zinc blende SiC, point defect Cl_C, net spin 0 μB at charge +3 and 1 μB at charge +2 by HSE06 -> trap level E_t − E_v (2+/3+) 1.43 eV, trap depth E_c − E_t (2+/3+) 0.79 eV
hexagonal La2O3 (P-3m1), Hf on La's site next to Hf on La's site, in its lowest form at each charge by HSE06 (remark: its two charges lie on unlike sites or axes; not checked against measurements) -> trap level E_t − E_v (2-/0) 5.11 eV
β-Ga2O3 (C2/m), Li on Ga's site next to Sn on Ga's site, in its lowest form at each charge by HSEsol (remark: its two charges lie on unlike sites or axes; not checked against measurements) -> trap level E_t − E_v (0/+) 0.98 eV, pressure derivative of the (+1/0) level position above the valence-band maximum -3 meV/GPa, pressure coefficient of E_C − ε(+1/0) 48 meV/GPa
interstitial Al in amorphous Hf2Si2O5N2, mean over cells' lowest sites by r²SCAN (remark: not checked against measurements; a learned potential made the glass; charge or spin leaves the guest in some cells; a charge between them is left out, as it didn't stay on the guest) -> trap level E_t − E_v (+/3+) 2.12 eV